DFT results

3C-carborundum, silicon monovacancy (V_Si), charge +2, no free-carrier scattering; HSE06 (partly with r2SCAN force constants) + T-matrix and Boltzmann transport (remark: the same calculation in r2SCAN missed its lab check on dopants that give free carriers; the defect's scattering is probably a little low; may not be converged in the phonon mesh; the change in the bonds probably reaches beyond the atoms calculated; rough, as it's largely extrapolated to long waves; rough, as its electronic state depends on the k-points; a lower structure may have been missed; this charge state may not be the stable one); κL at room temperature with 1 × 10²¹ defects/cm³ 58.7 W m⁻¹ K⁻¹